DFT results

short-circuited Pt(001)/BaTiO3(001)/Pt(001) capacitor with a tetragonal P4mm film, 17 cation planes thick, ending in TiO2, fcc Pt strained to fit the film, abrupt single-domain model, with Al in place of all the outermost cations at its top interface, polarized toward the top interface, planes counted from the interface that the polarization points away from by r2SCAN+rVV10 (remark: not checked against measurements) => DOS(EF) of cation plane 13 0.072 per eV per cation, DOS(EF) of cation plane 14 0.0014 per eV per cation, DOS(EF) of cation plane 15 0.13 per eV per cation, DOS(EF) of cation plane 16 0.013 per eV per cation, DOS(EF) of cation plane 17 0.0023 per eV per cation